Li4Ag3 (space group I4/mmm) by PBEsol (remark: doubtful: it relaxed to a cell whose proportions differ from the given one's by over 8%) → reflectance R at λ = 589 nm 86.59 %, index of refraction at 589 nm 0.613, optical extinction coefficient at a wavelength of 589 nm 3.959, index of refraction at 193 nm 0.777, optical extinction coefficient at a wavelength of 193 nm 1.172
Be2CdSe3 (space group Fdd2), (010) surface, 17.4 Å thick by PBEsol+D3 → calculated direct gap E_g,dir 2.311 eV
ZrIrPdAl (space group F-43m), (110) surface, 6.7 Å thick by PBEsol+DMFT → highest long-lived on-site d-electron moment in the paramagnetic (PM) phase 0.020 Bohr magnetons, largest instantaneous d-shell magnetic moment 0.782 Bohr magnetons, mass enhancement m*/m 1.006
NbIr (space group Pmma), (100) surface, 6.8 Å film by r2SCAN → average DOS within approximately ±0.2 eV of the Fermi level 1.117 states/eV per atom
SrMgAg2In2 (space group P-3m1), (11-20) surface, 9.4 Å film by HSE06 (remark: doubtful) → average DOS within approximately ±0.2 eV of the Fermi level 0.508 states/eV per atom
MoPd12 (space group Im-3), neutral vacancy on the palladium sublattice (V_Pd), supercell of 26 atoms by r2SCAN → average DOS within approximately ±0.4 eV of the Fermi level 1.103 states/eV per atom
La3RuIn (space group P63/mmc), (10-10) surface, 6.5 Å thick by HSEsol → work function Φ 3.10 eV
CuGa4Al (space group I4/mcm), Sn substituting for Al, 1 in 4 by PBEsol → average DOS within approximately ±0.4 eV of the Fermi level 0.347 states/eV per atom